With HSE06 on r2SCAN geometries, we obtain for an O atom (neighbours Zn at 1.92 Å (which has 4 O), Zn at 1.97 Å (6 O), In at 2.12 Å (5 O), Ga at 2.17 Å (6 O); 2.95 Å from the defect) at an O vacancy (charge 0; the missing O was bonded to 1 In, 1 Ga and 2 Zn; nearest metals Zn at 1.8 Å, Ga at 2.1 Å, In at 2.5 Å, Zn at 2.6 Å and Zn at 2.9 Å) in In-Ga-Zn oxide (amorphous, 1:1:2 metal atomic ratio) (remark: such values missed their lab check; a learned potential made the glass) an oxygen-17 quadrupolar coupling C_Q of 2.95 MHz and an asymmetry parameter η of the electric field gradient tensor of 0.31.

Calculations on RuO4 adsorbed on a full inhibitor layer of 1,3-dimethylimidazol-2-ylidene (bound by IMe → C5H7N2* + ½ H2; 3.4 per nm²), less one molecule per cell, on bare (111) face of copper (surface cell area 1.48 nm², p = 10 Pa) with transition-state theory on rev-vdW-DF2//r2SCAN+rVV10 (remark: not checked against measurements; the inhibitors move aside, over an unknown barrier; with estimated vibrations) yield a log10 of the fractional coverage of physisorbed or chemisorbed intact molecules in equilibrium with the gas at 250 °C, not counting reactions of 0.0.